Computed values

r²SCAN gives substitutional P on the Si site at the C core of the basal 90° Shockley partial dislocation in silicon carbide (P6₃mc) (4H polytype, Burgers vector 1/3⟨1-100⟩, line along ⟨11-20⟩, glide plane (0001), core structure: glide set, with the single-period reconstruction, one defect per 12.3 Å of line) a distance between phosphorus and its closest atom in the bulk, charge +1 of 1.82 Å and a net charge on the phosphorus atom from Löwdin population analysis, for the bulk defect with total charge +1 of 1.30 e.